Computed values

r2SCAN+rVV10 gives a free-standing (101) slab of polar orthorhombic (Pca21) HfO$_2$ with 12 cation layers (polarization along c, 1 F⁻ adsorbed on the positive surface and 1 O replaced by F on the negative surface per 36 Å² cell) (remark: not checked against measurements) an ECN of cation layer 7 from the P+ surface of 6.8, an ECN of cation layer 8 from the P+ surface of 6.8, an ECN of cation layer 9 from the P+ surface of 6.7, an ECN of cation layer 10 from the P+ surface of 6.8, an ECN of cation layer 11 from the P+ surface of 6.5 and an ECN of cation layer 12 from the P+ surface of 5.1.

r2SCAN+rVV10 gives a free-standing (100) film of 8 cation layers cut from tetragonal (P42/nmc) ZrO2 (indexed on a 3.6 × 3.6 × 5.2 Å cell, with 3 HF taken up on each face per 37 Å² cell) (remark: not checked against measurements; it may have no barrier to the lower form; sensitive to the arrangement of H; only metastable) an effective coordination number (ECoN) of cation layer 7 from the higher-vacuum-level surface of 6.8 and an effective coordination number (ECoN) of cation layer 8 from the higher-vacuum-level surface of 6.2.